First-principles data

Calculations on RuO4 adsorbed on a full inhibitor layer of 1,3-dimethylimidazol-2-ylidene (bound by IMe → C5H7N2* + ½ H2; 3.8 per nm²) on clean ruthenium (0001) surface (1.57 nm² surface unit cell) with r2SCAN+rVV10 (remark: not checked against measurements; the adsorbed precursor is ionized, so this holds only at about one per cell) yield a molecular adsorption energy (negative if bound) of -2.19 eV.

With optB88-vdW//r2SCAN+rVV10, we obtain for TaCl5 adsorbed on a full inhibitor layer of butanethiol (bound by BuSH → C4H9* + S* + ½ H2; 2.7 per nm²), less one molecule per cell, on clean tungsten (110) surface (1.48 nm² surface unit cell) (remark: not checked against measurements) a molecular adsorption energy (negative if bound) of -3.03 eV.

Calculations on methoxo(methyl)bis(methylcyclopentadienyl)hafnium adsorbed on a full inhibitor layer of trimethoxy(propyl)silane (bound by Si(nPr)(OMe)3 + H* → SiC5H13O2* + CH4O; 2.8 per nm²), less one molecule per cell, on amorphous SiO2 with 4.1 OH/nm² (1.45 nm² surface unit cell) with r2SCAN+rVV10 (remark: not checked against measurements; one patch of a glass that a learned potential made; the slab has a lower form) yield a molecular adsorption energy (negative if bound) of -0.88 eV.

Calculations on RuO4 adsorbed on a full inhibitor layer of acetylacetone (enol) (bound by Hacac → C5H7O2* + ½ H2; 2.7 per nm²), less one molecule per cell, on clean copper (111) surface (1.48 nm² surface unit cell) with optB88-vdW//r2SCAN+rVV10 (remark: not checked against measurements; the inhibitors move aside, over an unknown barrier) yield a molecular adsorption energy (negative if bound) of -3.13 eV.

With optB88-vdW//r2SCAN+rVV10, we obtain for Mo(CO)6 adsorbed on a full inhibitor layer of isopropanol (bound by iPrOH + OH* → C3H7O* + H2O; 3.6 per nm²) on amorphous Al2O3 with 7.2 OH/nm² (1.11 nm² surface unit cell) (remark: not checked against measurements; one patch of a glass that a learned potential made; the slab has a lower form) a molecular adsorption energy (negative if bound) of -0.61 eV.

Calculations on H2O adsorbed on a full inhibitor layer of butanethiol (bound by BuSH + OH* → C4H9S* + H2O; 3.3 per nm²) on amorphous HfO2 with 6.7 OH/nm² (1.19 nm² surface unit cell) with r2SCAN+rVV10 (remark: this method missed its lab check on layers' densities and losses; one patch of a glass that a learned potential made) yield a molecular adsorption energy (negative if bound) of -0.71 eV.

Calculations on tetrakis(ethylmethylamido)hafnium adsorbed on a-Si3N4 slab terminated by NH2 (4.3 nm⁻²) and NH (4.3 nm⁻²) (2.33 nm² surface unit cell) with rev-vdW-DF2//r2SCAN+rVV10 (remark: not checked against measurements; one patch of a glass that a learned potential made; the slab has a lower form) yield a molecular adsorption energy (negative if bound) of -0.99 eV.

Calculations on MoCl5 adsorbed on clean iridium (111) surface (1.02 nm² surface unit cell) with RPBE//r2SCAN+rVV10 (remark: not checked against measurements) yield a molecular adsorption energy (negative if bound) of -1.26 eV.

With optB88-vdW//r2SCAN+rVV10, we obtain for tricarbonyl(1,3-cyclohexadiene)ruthenium adsorbed on a full inhibitor layer of butanethiol (bound by BuSH → C4H9S* + ½ H2; 5.6 per nm²), less one molecule per cell, on clean TiN(100) (1.78 nm² surface unit cell) (remark: not checked against measurements; the reference layer relaxed to a lower form) a molecular adsorption energy (negative if bound) of -0.71 eV.

Calculations on (2,4-dimethylpentadienyl)(ethylcyclopentadienyl)ruthenium adsorbed on bare Mo(110) (1.12 nm² cell) with RPBE//r2SCAN+rVV10 (remark: not checked against measurements; crowded by its periodic images; the adsorbed molecule has a nearly broken bond) yield a molecular adsorption energy (negative if bound) of -0.27 eV.

With rev-vdW-DF2//r2SCAN+rVV10, we obtain for butanethiol adsorbed on hydroxylated (-111) surface of monoclinic ZrO2, with 4.5 bridging OH groups per nm² (1.33 nm² surface unit cell) (remark: not checked against measurements; includes a rearrangement of the surface) a molecular adsorption energy (negative if bound) of -1.01 eV.